Simulation summary

At the HSE06 on a learned potential's paths level, Ca migration by the interstitial mechanism in Ca3Al3NbSi2O14 (P321) (charge: 2, path: the easiest) shows a barrier height for migration of 0.40 eV.
At the r2SCAN level, the Al$_{3}$Au$_{4}$MgSr$_{2}$ (100) surface (P$\bar{4}$m2) (terminated by SrMgAu$_{2}$Al over SrAu$_{2}$Al$_{2}$ and, on the other side, terminated by SrAu$_{2}$Al$_{2}$ over SrMgAu$_{2}$Al) shows an average surface energy of the two slab faces of 0.92 J m⁻² and a mean surface stress (f$_{xx}$ + f$_{yy}$)/2 (tension positive) of 0.4 N/m.